PBEsol run on α-cristobalite SiO2(101) with 4.9 NH2 per nm², band of the N-H stretch of weakly hydrogen-bonded NH2 bonded to Hf and Si (one mode per cell) at the reacting site after the step N-H* + HfCl4 → N-HfCl3* + HCl, 1.6 nm² cell (remark: not checked against measurements; one of several forms of this termination; the product may have lower forms) finished: IR intensity per cell with the field normal to the surface = 0.2 km/mol
PBEsol run on hydroxylated (-111) surface of monoclinic HfO2 with 2.3 terminal OH/nm² and 2.3 bridging OH/nm², band of the O-H stretch of hydrogen-bonded OH bonded to Ga and Hf (one mode per cell) at the reacting site after the step O-H* + GaEt3 → O-GaEt2* + C2H6, 1.3 nm² cell (remark: not checked against measurements; the product may have lower forms; rough, from few k-points) finished: in-plane infrared intensity Ix + Iy per cell = 120 km/mol
rev-vdW-DF2 run on Ru(0001), with a quarter layer of O in hcp hollows (2×2), band of the symmetric C-H stretch of CH3 bonded to N (6 modes per cell) at the reacting site after the step Ti(NMe2)4 → Ti(NMe2)3* + NMe2*, 1.0 nm² cell (remark: not checked against measurements; the product may have lower forms) finished: IR intensity per cell with the field normal to the surface = 93 km/mol
PBEsol run on clean 2×1-reconstructed Si(001) surface, band of the Sn-B stretch of BH2 bonded to Si and Sn (one mode per cell) at the reacting site after the step BH3(g) → BH2* + H* (at the two atoms of one dimer (bare Si and bare Sn)), 2.4 nm² cell (remark: not checked against measurements; the product may have lower forms) finished: IR intensity per cell with the field normal to the surface = 0.5 km/mol
rev-vdW-DF2 run on bare Mo(110) surface, band of the up-and-down vibration of H bonded to three Mo (mixed with the in-plane vibration of H bonded to three Mo; one mode per cell) at the reacting site after the step C5H5* → C5H4* + H* (earlier: Cp is adsorbed alone), 1.1 nm² cell (remark: not checked against measurements; the product may have lower forms) finished: IR intensity per cell with the field normal to the surface = 0.0 km/mol
rev-vdW-DF2 run on amorphous InGaZnO4 slab bearing 6.9 OH per square nanometer of surface, band of the bend of OH bonded to Al and In (the lower in wavenumber of 2 such; one mode per cell) at the reacting site after the step O-AlCl2* + H2O → O-AlCl(OH)* + HCl (earlier: AlCl3 monomer binds at O-H and loses Cl as HCl), 1.2 nm² cell (remark: not checked against measurements; one small patch, and a learned potential made the glass; the product may have lower forms) finished: IR intensity per cell with the field normal to the surface = 8.4 km/mol
rev-vdW-DF2 run on β-Si3N4(0001) covered with NH2 (6.0 nm⁻²) and NH (6.0 nm⁻²), band of the antisymmetric Si-N stretch of N bonded to Hf and three Si (mixed with the Si-N stretch of NH bonded to Hf and Si; the lower in wavenumber of 2 such; one mode per cell) at the reacting site after the step N-Hf(NH2)(NMe2)2* + NH3 → N-Hf(NH2)2(NMe2)* + HNMe2 (earlier: Hf(NMe2)4 binds at N-H and loses NMe2 as HNMe2, then NH3 replaces the grafted group's NMe2 with NH2, releasing HNMe2), 1.5 nm² cell (remark: not checked against measurements; the product may have lower forms) finished: IR intensity per cell with the field normal to the surface = 34 km/mol
r2SCAN+rVV10 run on bare (0001) surface of α-Al2O3, band of the antisymmetric Al-O stretch of O bonded to three Al and Hf (mixed with the symmetric Hf-O stretch of O bonded to three Al and Hf; Al-O stretch of O bonded to three Al and Hf; the higher in wavenumber of 2 such; one mode per cell) at the reacting site before the step HfCl3* → HfCl2* + Cl* (earlier: HfCl4 dissociates at its bond to Cl), 1.4 nm² cell (remark: not checked against measurements; other bonds also changed, which the equation doesn't show) finished: IR intensity per cell with the field normal to the surface = 44 km/mol
PBEsol run on TiN(111) terminated with a complete NH layer continuing the N sublattice, band of the Mo-Cl stretch of Cl bonded to Mo (mixed with the antisymmetric Ti-N stretch of N bonded to Mo and three Ti; one mode per cell) at the reacting site after the step N-H* + MoO2Cl2 → N-MoO2Cl* + HCl, 0.9 nm² cell (remark: not checked against measurements; an idealized termination; the product may have lower forms) finished: IR intensity per cell with the field normal to the surface = 5.5 km/mol
rev-vdW-DF2 run on Ge(100)-(2×1), with one SH and one H on each dimer, and every SH on the same side of the row, band of the antisymmetric deformation of CH3 bonded to N (12 modes per cell) at the reacting site after the step S-H* + Hf(NMe2)4 → S-Hf(NMe2)3* + HNMe2, 1.3 nm² cell (remark: not checked against measurements; the product may have lower forms) finished: IR intensity per cell with the field normal to the surface = 18 km/mol